Simulation summary

compound  symmetry  system  theory  remark  result
Cs2TeCl4Br2  I4/mmm  -  DFT-r2SCAN  -  mh* (harmonic average over directions) 1.497 m_0
BeCdZnTe3  P3m1  -  DFT-PBEsol  -  mh* (harmonic average over directions) 0.251 m_0; VRH shear modulus G 21.83 GPa; Young's modulus (Voigt–Reuss–Hill average) 56.95 GPa; single-crystal elastic constant C11 77.98 GPa; single-crystal elastic constant C12 31.62 GPa
CrGaSe3  P2_1/m  -  rVV10  -  mh* (harmonic average over directions) 0.680 m_0; VRH shear modulus G 14.93 GPa; Young's modulus (Voigt–Reuss–Hill average) 38.47 GPa; largest local magnetic moment (spin contribution) 2.926 μ_B; Poisson's ratio νH in the Hill approximation 0.288
InLaSe3  P2_1/m  -  rev-vdW-DF2  -  mh* (harmonic average over directions) 0.466 m_0
InAl4PAs4  Cm  -  DFT (LDA)  -  mh* (harmonic average over directions) 0.230 m_0
ilmenite-type sodium manganese trichloride  -  -  DFT-HSE06  doubtful  mh* (harmonic average over directions) 3.779 m_0
Pb4Sn2Te5Se  C2/m  -  OFR2  doubtful  mh* (harmonic average over directions) 0.114 m_0
AsS2  C2  freestanding sheet, 2L  rVV10  -  mh* (harmonic average over directions) 0.423 m_0
Ge3Sn3Si2  Cm  -  rSCAN  -  mh* (harmonic average over directions) 0.066 m_0
Ag2Zn2TeO6  C2/m  -  mBEEF  -  mh* (harmonic average over directions) 1.798 m_0
Li2SrSe2  P-3m1  -  SG4  -  mh* (harmonic average over directions) 0.497 m_0; VRH shear modulus G 26.82 GPa; Young's modulus (Voigt–Reuss–Hill average) 65.44 GPa; single-crystal elastic constant C11 71.44 GPa; single-crystal elastic constant C12 18.79 GPa
MgHgZnS3  Imm2  -  SCAN  -  mh* (harmonic average over directions) 0.456 m_0
BeZn2SSe2  Imm2  -  DFT-r2SCAN  -  mh* (harmonic average over directions) 0.375 m_0
In4HfSn2O12  P1  -  MVS  doubtful  mh* (harmonic average over directions) 3.455 m_0
Ca4SbTe2Br  Cccm  -  DFT-HSE06  -  mh* (harmonic average over directions) 0.358 m_0; median photon energy hν for optical transitions 5.225 eV
Cs2Hg2Br2I3Cl  Pm  -  DFT-r2SCAN  doubtful  mh* (harmonic average over directions) 1.940 m_0